Within ωB97X-D3(BJ), the transition state for the gas-phase abstraction reaction SiH3N(CH3)2 + CF3 → SiH2N(CH3)2 + CHF3 (doublet path) is found to have a d(Si–H) of the breaking bond of 1.61 Å, a Si–H Mayer BO (bond being broken) of 0.67, a length of the forming C–H bond of 1.63 Å and a Mayer bond order of the incipient C···H bond of 0.30. the first transition state in the aqueous cleavage of the Si-H bond of Si(OSiH3)2(SiH3)-H (a cluster model of silicon's native oxide) by water (helped by NH3) (3 further explicit waters, etchant at 1 mol/L, associative path; at this point: Si-O forms and H transfer) was studied in B3LYP-D4/C-PCM, where its Si–H(leaving group) distance equals 1.488 Å, its unsigned wavenumber of the imaginary mode equals 796 1/cm, its length of the forming Si–O bond equals 1.898 Å and its attack angle relative to the bond to the leaving group equals 85 degrees. gas-phase SiH2Cl2 activation by Pt(CH3)2(CO)2 through oxidative addition to yield PtH(SiHCl2)(CH3)2(CO)2 was studied in ωB97X-D3(BJ), where its Si–H distance in the product (broken bond) equals 2.77 Å, its Mayer bond order (MBO) of the cleaved Si–H bond in the product equals 0.06, its length of the newly formed Pt–Si bond in the product equals 2.31 Å, its MBO(Pt–Si) for the new bond in the product equals 0.84, its length of the newly formed Pt–H bond in the product equals 1.62 Å and its MBO(Pt–H) for the new bond in the product equals 0.75. Within ωB97X-D3(BJ), the TS of the protolysis SiHCl2NH2(g) + NH3(g) → SiCl2(NH2)2(g) + H2(g) (singlet path) is found to have a d(Si–H) of the breaking bond of 1.81 Å, a Si–H Mayer BO (bond being broken) of 0.50, a d(H–N) of the breaking bond of 1.26 Å, a H–N Mayer BO (bond being broken) of 0.42, a length of the forming Si–N bond of 1.84 Å and a Mayer bond order of the incipient Si···N bond of 0.83.